Computed values

PBEsol+SOC predicts that a (110)-oriented surface of MnRuIrGe [F-43m] (film 4.2 angstroms in thickness) (remark: doubtful: it includes the strain energy of another functional's geometry) has a surface energy of 2.09 J m-2. r2SCAN+D3(BJ) gives the (110) surface of Sr2Zr3O8 [C2/m] (16.9 Å film) a VBM depth below vacuum of 5.81 eV. N12 gives Hf2ZrTi5N8 [R3m] an electronic DOS in a window of about ±0.4 eV centered on the Fermi energy of 0.398 states/eV per atom. DFT-r2SCAN predicts that a substitutional molybdenum impurity at the hafnium site in Hf2Zr3CrN6 [P-3m1] (substituted fraction x = 1/6) has a lattice parameter a of 3.188 Å, a cell length c of 15.41 Å, a ⟨d_NN⟩ (dopant site, 6-fold coordination) of 2.281 Å and a volume change per atom of -0.535 %. DFT-HSE06 gives a neutral H vacancy (site 3 of 3) in CaB2H8 [P42/m] (44-atom cell, from the pure elements) (remark: doubtful: it includes the strain energy of another functional's geometry) a formation enthalpy of 1.95 eV. PBEsol+D3(BJ) predicts that a neutral fluorine monovacancy in BaPbF6 [R-3m] (24-atom cell, chemical potentials of the pure elements) (remark: doubtful: it includes the strain energy of another functional's geometry) has a formation enthalpy of 2.95 eV. DFT-HSE06 gives the neutral krypton interstitial in Fr2LiInCl6 [Fm-3m] (40-site supercell) a calculated largest energy gap near the Fermi level of 3.831 eV and a calculated energy gap between occupied and unoccupied states of 3.831 eV. DFT (LDA) gives a substitutional silver impurity at the copper site in Zr3NiCu2Al3 [P31m] (substituted fraction x = 1/6) (remark: doubtful: it includes the strain energy of another functional's geometry) a substitution energy E_sub of 0.56 eV. AM05 predicts that the (111) surface of L12 CrPt3 [Pm-3m] (8.9 Å film) (remark: doubtful) has an electronic DOS in a window of about ±0.2 eV centered on the Fermi energy of 1.492 states/eV per atom. TM predicts that Sr2AgSbO6 [I4/m] has a V/N of 13.5 Å³ per atom. PET-MAD-S 1.6 (machine-learned potential) predicts that Ge substituting for Al in BaCuZnAl [R3m] (1 in 8) has a substitution energy E_sub of -0.21 eV. DFT-PBEsol predicts that Pt substituting for Ge in hexagonal Mn3Ge [P63/mmc] (1 in 6) has a substitution energy E_sub of -0.08 eV. PBEsol+SOC predicts that FeCoPt2 [I4/mmm] has an electronic DOS in a window of about ±0.2 eV centered on the Fermi energy of 0.757 states/eV per atom, a highest spin magnetic moment among all atomic sites of 2.931 Bohr magnetons and a maximum on-site orbital magnetic moment (absolute value) of 0.084 Bohr magnetons. DFT-r2SCAN predicts that a substitutional selenium impurity at the tellurium site in Hf5Te4 [I4/m] (substituted fraction x = 1/12) has a lattice parameter a of 10.71 Å, a cell length c of 3.759 Å, a ⟨d_NN⟩ (dopant site, 6-fold coordination) of 2.800 Å and a volume change per atom of -1.077 %. PBEsol+DMFT predicts that a substitutional bismuth impurity at the tantalum site in C15 TaV2 [Fd-3m] (doped with 25% bismuth) has a largest screened d-shell local moment in the paramagnetic phase of 0.257 Bohr magnetons and a largest equal-time local magnetic moment of any d shell of 1.893 Bohr magnetons. r2SCAN+D3(BJ)-ATM predicts that a (100)-oriented surface of SrMgPd [Pnma] (film 15.0 angstroms in thickness) has a work function Φ of 3.59 eV. DFT-PBEsol gives Si3GeO8 [P21212] a V/N of 14.8 Å³ per atom. DFT (LDA) predicts that a substitutional silicon impurity at the phosphorus site (next to 4 Al) in InGaAl2P4 [P2221] (substituted fraction x = 1/16) (remark: doubtful) has a M_tot per cell of 0.220 Bohr magnetons and a highest spin magnetic moment among all atomic sites of 0.036 Bohr magnetons. In the lab, CuInS2 (I-42d) shows an ionisation energy of 5.05 eV. DFT-PBEsol gives a (11-20)-oriented surface of CuInS2 [R3m] (film 5.8 angstroms in thickness) a VBM depth below vacuum of 4.82 eV. SG4 predicts that a substitutional rhodium impurity at the copper site in Pt2CuAl [P4/mmm] (substituted fraction x = 1/8) has an electronic DOS in a window of about ±0.4 eV centered on the Fermi energy of 0.353 states/eV per atom. DFT-HSE06 predicts that ScGaAlP3 [C222] has a Ga2AlP3–Sc2AlP3 mixing energy (C222 endmembers as reference) of 43.70 meV atom⁻¹. DFT-HSE06 predicts that a neutral selenium-on-thallium antisite defect (8-fold site) in Tl2SiSe3 [P-1] (36-atom cell, chemical potentials of the pure elements) (remark: doubtful: it includes the strain energy of another functional's geometry) has a formation enthalpy of 2.14 eV. DFT (LDA) predicts that a (001)-oriented slab of Pd2Ni (film thickness ~12 Å, {110}-oriented with respect to the parent cubic axes, Cu in place of the outermost Pd) has a total magnetic moment per atom of 0.33 μ_B/atom. DFT (LDA) gives a substitutional chlorine impurity at the selenium site (next to 4 Cr) in MgCr5Se8 [I-4m2] (substituted fraction x = 1/16) (remark: doubtful: it includes the strain energy of another functional's geometry) a substitution energy E_sub of -0.75 eV.